First-principles data

Calculations on the gas-phase oxidative addition of HBr to PtCl2(CO) to form PtHBrCl2(CO) with ωB97X-D3(BJ) yield a Pt Hirshfeld charge (first reactant) of 0.41 e, a bond distance d(Br–H) (reactant 2, reacting bond) of 1.42 Å, a Mayer bond index for the Br-H bond that reacts in the second reactant of 0.99 and a Br Hirshfeld charge (reactant 2) of -0.10 e.